Calculated properties

| formula | space group | case | theory | remark | result |
|---|---|---|---|---|---|
| glassy CaMgSi₂O₆ | - | reaction Si-O + H2O → Si-OH + H-O of one molecule with one Si-O bond, mean over 3 typical bonds | r2SCAN on r2SCAN+rVV10 geometries | barely checked against measurements; a learned potential made the glass; probably about 0.2 eV too low, to judge by coupled cluster on molecules; the search is unsure in glasses with a metal; at some sites the attacked bond doesn't fully break; at some sites a higher saddle may lie on the way; at some sites it includes a lasting rearrangement of the glass | reaction barrier measured from the free molecule and the empty glass 1.34 eV |
| carbon (C) | Fd3̄m, no. 227 | Ni at an interstitial site (Niᵢ), in the lowest form on its migration path | r2SCAN meta-GGA | this method missed its lab check | relaxation volume in charge state 0 15.8 Å^3 |
| platinum dialuminide (PtAl₂) | Fm3̄m, no. 225 | nitrogen trapped by the aluminum vacancy, N next to 4 Al, one Pt atom moved from its own site to a site of Al, including the vacancy's formation, N taken from N2 gas, removed Al referred to the pure element | r2SCAN meta-GGA | not checked against measurements | solution energy without ZPE correction 2.70 eV; E_sol (with ZPE) 2.71 eV |
| alpha-quartz silicon(IV) oxide | P3₂21, no. 154 | substitutional C impurity at the O site (C_O), net spin 1 μB at charge -1 and 0 μB at charge -2 | HSE06 + one-dimensional multiphonon theory | one vibration describes it poorly; other routes probably dominate; the repulsion is overstated; such values missed their lab check badly, and real capture can be far faster | direct nonradiative multiphonon electron capture cross section at T = 300 K, initial charge state -1 1.3e-21 cm²; direct nonradiative multiphonon electron capture cross section at T = 150 K, initial charge state -1 6e-23 cm²; direct nonradiative multiphonon electron capture cross section at T = 450 K, initial charge state -1 4.9e-21 cm²; Cn (300 K, direct multiphonon capture, defect charge q = -1 before capture) 2.1e-14 cm³/s; Ea of the electron capture cross section around 300 K, defect initially in charge state -1 0.10 eV |